Crystal, Symmetry, Case, experiment, Method, Remark, Surface energy γ [J/m2]
BeO, P42/mnm, "(001) surface, 8.1 Å film", -, SevenNet-l3i5 (machine-learned potential), -, 1.64
hexagonal cadmium(II) telluride (10-10), -, 8.1 Å film, -, AM05, doubtful: it includes the strain energy of another functional's geometry, 0.20
trigonal GaAlNP (11-20), "P3m1, #156", 5.2 Å film, -, DFT-PBEsol, -, 0.77
Ag, Fm-3m, "(110) surface, 7.2 Å film", Ag (Fm-3m): mean surface energy = 1.14 J/m² (crystal-vapor), PET-OMat-S (machine-learned potential), -, 0.86
rutile-type iridium(IV) oxide (0 0 1), -, 6.4 Å film, -, DFT-PBE, -, 2.23
Ga3Al2As5, Imm2, "(100) surface, 6.1 Å film", -, DFT-PBE, -, 0.67
tetragonal ordered Sc0.5Al0.5N (1 1 0), "P4/mmm, #123", 10.7 Å film, -, PET-MAD-S 1.6+D3(BJ) (machine-learned potential), -, 1.57
W2Mo5, C2/m, "(001) surface, 5.2 Å film", -, DFT-PBE, -, 3.21
monoclinic Pt5PdSi3 (1 0 0), "C2, #5", 12.3 Å film, -, DFT-r2SCAN, doubtful: it includes the strain energy of another functional's geometry, 1.49
trigonal BaNa2S2 (11-20), "P-3m1, #164", 13.6 Å film, -, DFT-r2SCAN, -, 0.58
rock-salt lithium fluoride (0 0 1), -, 10.0 Å film, LiF (Fm-3m): surface energy = 0.34 J/m² (single crystal), DFT-PBEsol, -, 0.35
Sr2AgAuBi2, P-6m2, "(11-20) surface, 4.9 Å film", -, PBE+D4, doubtful: it includes the strain energy of another functional's geometry, 0.68
ZrTa2, I4/mmm, "(100) surface, 8.4 Å film", -, WC, doubtful: it includes the strain energy of another functional's geometry, 2.40
CaMn5S6, C2/m, "(100) surface, 5.5 Å film", -, SevenNet-l3i5 (machine-learned potential), not the ground state, 0.60
rhombohedral ordered Mg0.5Cd0.5Te (11-20), "R3m, #160", 11.6 Å film, -, PBE+D3, doubtful: it includes the strain energy of another functional's geometry, 0.39
orthorhombic WMoGeSi3 (0 1 0), "Amm2, #38", 6.8 Å film, -, PET-OMat-S (machine-learned potential), -, 1.86
WMoN2, P3m1, "(11-20) surface, 5.8 Å film", -, SevenNet-0 (machine-learned potential), -, 1.08
orthorhombic CoPtGeSi (1 0 0), "Pmn2_1, #31", 5.2 Å film, -, optB86b-vdW, doubtful: it includes the strain energy of another functional's geometry, 1.95
L10 PdPt (1 0 1), -, 13.5 Å film, -, DFT (LDA), doubtful: it includes the strain energy of another functional's geometry, 2.14
alpha-quartz SiO2, P3221, "(10-10) surface, 11.4 Å film", "surface energy = 1.03 J/m² (quartz, single crystal, (10-10) face, fracture surface energy, may include dissipation, double cantilever beam cleavage)", BKS (force field), doubtful: the cell's symmetry or starting geometry may have kept it from a lower structure, 3.18
perovskite BaZrS3, Pnma, "(001) surface, 6.9 Å film", -, DFT-PBE, doubtful: it includes the strain energy of another functional's geometry, 0.46
tetragonal AGS (1 1 0), -, 8.0 Å film, -, revPBE, doubtful: it includes the strain energy of another functional's geometry, 0.21
shcherbinaite (vanadia), -, "(0 1 0) surface, 5.8 Å film", -, PET-OMAD-S (machine-learned potential), -, 0.68
TaNb, Cmmm, "(010) surface, 4.6 Å film", -, DFT-r2SCAN, -, 2.42
rock-salt caesium chloride (0 0 1), -, 3.4 Å film, -, DFT-PBEsol, -, 0.11
orthorhombic Hf4CN (1 0 0), "Cmmm, #65", 3.8 Å film, -, SevenNet-0 (machine-learned potential), -, 2.12
InGa2Al2As5, Cm, "(010) surface, 8.2 Å film", -, PET-OMAD-S (machine-learned potential), -, 0.65
monoclinic ordered PbSe0.6Te0.4 (1 1 0), "C2/m, #12", 8.3 Å film, -, DFT-PBEsol, -, 0.42
hexagonal InGaAlAs3 (10-10), "P6_3mc, #186", 3.5 Å film, -, DFT (LDA), doubtful: it includes the strain energy of another functional's geometry, 0.57
hcp Pd, P63/mmc, "(10-10) surface, 4.7 Å film", "Pd (fcc, Fm-3m): mean surface energy = 2.1 J/m²", revPBE, doubtful: it includes the strain energy of another functional's geometry, 1.10
ZrTa2C3, P-3m1, "(10-10) surface, 8.4 Å film", -, WC, doubtful: it includes the strain energy of another functional's geometry, 3.94
L10 PdHg (1 1 0), -, 12.7 Å film, -, DFT-PBEsol, doubtful: it includes the strain energy of another functional's geometry, 1.00